Simulation summary

With sX-LDA, we obtain for AgCuSe<sub>4</sub>SiZn (I-4, #82) a mixing enthalpy with respect to I-42m Cu<sub>2</sub>ZnSiSe<sub>4</sub> and I-42m Ag<sub>2</sub>ZnSiSe<sub>4</sub> of 6.277 meV atom⁻¹.